1. Sr6YMn0.25Sc0.75(BO3)6 [P-1], random alloy: r²SCAN+U mixing energy 0.4 meV/atom, interaction parameter 0.074 eV per shared site, net spin moment 0.03 μB/atom, density 4.22 g/cm³, volume above Vegard's law 0.0 %
2. SrZn2As2 (10-11) surface [P-3m1], terminated by Zn over As: r2SCAN tensile surface stress averaged over directions 0.4 N/m